First-principles data

r2SCAN+U gives CoInGaO4 (No. 74) (at 600 K) a lattice thermal conductivity (a) of 9.8 W/(m K), a lattice thermal conductivity (b) of 10 W/(m K) and a lattice thermal conductivity (c) of 9.6 W/(m K).
r²SCAN gives Ba3SrRu2O9 (C2/c) (at 300 K) a lattice thermal conductivity of 0.81 W/(m K), an isotopically pure lattice thermal conductivity of 0.82 W/(m K), a lattice thermal conductivity in 100 nm grains of 0.79 W/(m K), a lattice thermal diffusivity of 0.37 mm²/s, an isochoric heat capacity of 2.19 MJ/(m³ K) and a heat capacity weighted anharmonic linewidth percent of frequency of 6.0.
r²SCAN gives Rb2SnO2 (No. 19) (at 300 K) a lattice thermal conductivity of 0.76 W/(m K), an isotopically pure lattice thermal conductivity of 0.77 W/(m K), a lattice thermal conductivity in 100 nm grains of 0.67 W/(m K), a lattice thermal diffusivity of 0.50 mm²/s, an isochoric heat capacity of 1.52 MJ/(m³ K) and a heat capacity weighted anharmonic linewidth percent of frequency of 5.2.
r²SCAN gives Mg2NiCr3S8 (No. 166) (at 300 K) (remark: metallic, and in good metals electrons carry most of the heat; the lattice part leaves out scattering by electrons, so may be too high) a lattice thermal conductivity (a) of 6.8 W/(m K), a lattice thermal conductivity (b) of 6.8 W/(m K) and a lattice thermal conductivity (c) of 4.6 W/(m K).
r²SCAN predicts that Ca3Ti2O7 (Cmc21) (at 300 K) has a lattice thermal conductivity (a) of 3.3 W/(m K), a lattice thermal conductivity (b) of 3.6 W/(m K) and a lattice thermal conductivity (c) of 3.6 W/(m K).
r²SCAN predicts that Sr3CdPtO6 (R-3c) (at 300 K) has a lattice thermal conductivity (a) of 3.7 W/(m K), a lattice thermal conductivity (b) of 3.7 W/(m K) and a lattice thermal conductivity (c) of 5.7 W/(m K).
r2SCAN+U predicts that BaMn2O3 (No. 71) (at 600 K) has a lattice thermal conductivity of 2.5 W/(m K), an isotopically pure lattice thermal conductivity of 2.5 W/(m K), a lattice thermal conductivity in 100 nm grains of 2.0 W/(m K), a lattice thermal diffusivity of 0.88 mm²/s, an isochoric heat capacity of 2.81 MJ/(m³ K) and a heat capacity weighted anharmonic linewidth percent of frequency of 7.8.
r²SCAN gives Ba2RhNbO6 (Fm-3m) (at 600 K) a lattice thermal conductivity of 4.9 W/(m K), an isotopically pure lattice thermal conductivity of 5.0 W/(m K), a lattice thermal conductivity in 100 nm grains of 3.8 W/(m K), a lattice thermal diffusivity of 1.7 mm²/s, an isochoric heat capacity of 2.93 MJ/(m³ K) and a heat capacity weighted anharmonic linewidth percent of frequency of 3.7.
r²SCAN predicts that Gd3NbO7 (No. 20) (at 300 K) has a lattice thermal conductivity (a) of 1.6 W/(m K), a lattice thermal conductivity (b) of 2.0 W/(m K) and a lattice thermal conductivity (c) of 3.0 W/(m K).
r2SCAN+rVV10 predicts that Pb2Bi2Te5 (No. 164) (at 300 K) has a lattice thermal conductivity (a) of 1.9 W/(m K), a lattice thermal conductivity (b) of 1.9 W/(m K) and a lattice thermal conductivity (c) of 0.70 W/(m K).
r²SCAN predicts that BaCaSn (No. 129) (at 300 K) has a lattice thermal conductivity (a) of 2.3 W/(m K), a lattice thermal conductivity (b) of 2.3 W/(m K) and a lattice thermal conductivity (c) of 1.8 W/(m K).
r2SCAN+U predicts that Cs2CoO3 (No. 64) (at 300 K) has a lattice thermal conductivity of 1.1 W/(m K), an isotopically pure lattice thermal conductivity of 1.1 W/(m K), a lattice thermal conductivity in 100 nm grains of 0.85 W/(m K), a lattice thermal diffusivity of 0.66 mm²/s, an isochoric heat capacity of 1.63 MJ/(m³ K) and a heat capacity weighted anharmonic linewidth percent of frequency of 4.1.
r²SCAN gives MnInAlS4 (No. 82) (at 300 K) a lattice thermal conductivity (a) of 7.4 W/(m K), a lattice thermal conductivity (b) of 7.4 W/(m K) and a lattice thermal conductivity (c) of 8.5 W/(m K).
r²SCAN predicts that schafarzikite-type MgSb2O4 (at 300 K) has a lattice thermal conductivity of 4.6 W/(m K), an isotopically pure lattice thermal conductivity of 4.7 W/(m K), a lattice thermal conductivity in 100 nm grains of 3.2 W/(m K), a lattice thermal diffusivity of 2.2 mm²/s, an isochoric heat capacity of 2.10 MJ/(m³ K) and a heat capacity weighted anharmonic linewidth percent of frequency of 1.7.
r²SCAN gives Ta3S2 (Aem2) (at 600 K) (remark: metallic, and in good metals electrons carry most of the heat; the lattice part leaves out scattering by electrons, so may be too high) a lattice thermal conductivity (a) of 6.0 W/(m K), a lattice thermal conductivity (b) of 3.6 W/(m K) and a lattice thermal conductivity (c) of 9.1 W/(m K).
r2SCAN+U predicts that γ-Fe2WO6 (at 600 K) has a lattice thermal conductivity (a) of 2.7 W/(m K), a lattice thermal conductivity (b) of 2.1 W/(m K) and a lattice thermal conductivity (c) of 3.4 W/(m K).
r²SCAN predicts that CaSnO3 (calcium tin oxide) (No. 148) (at 300 K) has a lattice thermal conductivity (a) of 14 W/(m K), a lattice thermal conductivity (b) of 14 W/(m K) and a lattice thermal conductivity (c) of 9.5 W/(m K). In the lab, CaSnO3 (Pnma) shows a thermal conductivity of 0.0302 W/(cm K) (ceramic, 317.9 K, sample density 5.08 g/cm3, water absorption 0.57%, longitudinal heat flow) and a thermal conductivity of 0.0327 W/(cm K) (318.7 K, specimen density 5.08 g/cm3, 0.57% water absorption).
r²SCAN predicts that Pr4Si3S12 (No. 161) (at 300 K) has a lattice thermal conductivity (a) of 0.43 W/(m K), a lattice thermal conductivity (b) of 0.43 W/(m K) and a lattice thermal conductivity (c) of 0.83 W/(m K).
r²SCAN gives Ca3GeO (No. 62) (at 600 K) a lattice thermal conductivity of 1.5 W/(m K), an isotopically pure lattice thermal conductivity of 1.6 W/(m K), a lattice thermal conductivity in 100 nm grains of 1.5 W/(m K), a lattice thermal diffusivity of 0.80 mm²/s, an isochoric heat capacity of 1.94 MJ/(m³ K) and a heat capacity weighted anharmonic linewidth percent of frequency of 5.7.
r2SCAN+U gives SrMgVF6 (No. 163) (at 600 K) a lattice thermal conductivity (a) of 2.3 W/(m K), a lattice thermal conductivity (b) of 2.3 W/(m K) and a lattice thermal conductivity (c) of 1.9 W/(m K).
r2SCAN+U gives Sr3Mn2O6 (No. 139) (at 600 K) a lattice thermal conductivity (a) of 3.4 W/(m K), a lattice thermal conductivity (b) of 3.4 W/(m K) and a lattice thermal conductivity (c) of 2.2 W/(m K).
r2SCAN+rVV10 predicts that AlPSe4 (No. 112) (at 300 K) has a lattice thermal conductivity of 1.9 W/(m K), an isotopically pure lattice thermal conductivity of 1.9 W/(m K), a lattice thermal conductivity in 100 nm grains of 1.6 W/(m K), a lattice thermal diffusivity of 1.4 mm²/s, an isochoric heat capacity of 1.35 MJ/(m³ K) and a heat capacity weighted anharmonic linewidth percent of frequency of 2.2.
r²SCAN predicts that double perovskite Ba2LuRuO6 (at 300 K) has a lattice thermal conductivity of 7.6 W/(m K), an isotopically pure lattice thermal conductivity of 7.6 W/(m K), a lattice thermal conductivity in 100 nm grains of 5.2 W/(m K), a lattice thermal diffusivity of 3.1 mm²/s, an isochoric heat capacity of 2.41 MJ/(m³ K) and a heat capacity weighted anharmonic linewidth percent of frequency of 1.6.
r²SCAN gives ScAs3O9 (No. 9) (at 300 K) a lattice thermal conductivity of 1.9 W/(m K), an isotopically pure lattice thermal conductivity of 1.9 W/(m K), a lattice thermal conductivity in 100 nm grains of 1.5 W/(m K), a lattice thermal diffusivity of 0.93 mm²/s, an isochoric heat capacity of 2.01 MJ/(m³ K) and a heat capacity weighted anharmonic linewidth percent of frequency of 2.8.
r2SCAN+U gives SmMn(SeO3)2Cl (No. 2) (at 300 K) a lattice thermal conductivity of 1.5 W/(m K), an isotopically pure lattice thermal conductivity of 1.5 W/(m K), a lattice thermal conductivity in 100 nm grains of 1.2 W/(m K), a lattice thermal diffusivity of 0.71 mm²/s, an isochoric heat capacity of 2.07 MJ/(m³ K) and a heat capacity weighted anharmonic linewidth percent of frequency of 4.1.
r²SCAN gives IrSbP (P21/c) (at 600 K) a lattice thermal conductivity of 16 W/(m K), an isotopically pure lattice thermal conductivity of 16 W/(m K), a lattice thermal conductivity in 100 nm grains of 8.6 W/(m K), a lattice thermal diffusivity of 7.3 mm²/s, an isochoric heat capacity of 2.16 MJ/(m³ K) and a heat capacity weighted anharmonic linewidth percent of frequency of 0.83.
r²SCAN predicts that KNaZnO2 (C2/c) (at 300 K) has a lattice thermal conductivity of 1.6 W/(m K), an isotopically pure lattice thermal conductivity of 1.6 W/(m K), a lattice thermal conductivity in 100 nm grains of 1.5 W/(m K), a lattice thermal diffusivity of 0.67 mm²/s, an isochoric heat capacity of 2.41 MJ/(m³ K) and a heat capacity weighted anharmonic linewidth percent of frequency of 6.2.
r²SCAN gives Ag2InGaS4 (No. 82) (at 300 K) a lattice thermal conductivity of 0.81 W/(m K), an isotopically pure lattice thermal conductivity of 0.82 W/(m K), a lattice thermal conductivity in 100 nm grains of 0.65 W/(m K), a lattice thermal diffusivity of 0.49 mm²/s, an isochoric heat capacity of 1.65 MJ/(m³ K) and a heat capacity weighted anharmonic linewidth percent of frequency of 3.5.
r²SCAN gives Sc3Te2S2 (No. 12) (at 300 K) (remark: metallic, and in good metals electrons carry most of the heat; the lattice part leaves out scattering by electrons, so may be too high) a lattice thermal conductivity (a) of 5.4 W/(m K), a lattice thermal conductivity (b) of 7.2 W/(m K) and a lattice thermal conductivity (c) of 5.2 W/(m K).
r²SCAN gives NaNbSeS (No. 186) (at 300 K) a lattice thermal conductivity (a) of 14 W/(m K), a lattice thermal conductivity (b) of 14 W/(m K) and a lattice thermal conductivity (c) of 3.2 W/(m K).
r2SCAN+rVV10 predicts that Ho2Se3 (Fddd) (at 300 K) has a lattice thermal conductivity of 2.8 W/(m K), an isotopically pure lattice thermal conductivity of 2.9 W/(m K), a lattice thermal conductivity in 100 nm grains of 1.6 W/(m K), a lattice thermal diffusivity of 2.0 mm²/s, an isochoric heat capacity of 1.44 MJ/(m³ K) and a heat capacity weighted anharmonic linewidth percent of frequency of 1.1.
r²SCAN gives KLi2As (No. 59) (at 300 K) a lattice thermal conductivity of 2.6 W/(m K), an isotopically pure lattice thermal conductivity of 2.7 W/(m K), a lattice thermal conductivity in 100 nm grains of 2.0 W/(m K), a lattice thermal diffusivity of 1.6 mm²/s, an isochoric heat capacity of 1.59 MJ/(m³ K) and a heat capacity weighted anharmonic linewidth percent of frequency of 2.7.